Calculated properties

According to r2SCAN+rVV10, atomic O adsorbed on hydroxylated rutile SnO2(110), with 4.7 terminal OH and 4.7 bridging OH per nm² (coverage 0.78 per nm²) (remark: at best metastable, as a reacted form is lower in r2SCAN+rVV10; a bond of the surface opens) has a shortest O(adsorbate)-Sn(surface) bond length of 2.02 Å and a nearest adsorbate O–surface O bond distance of 1.45 Å.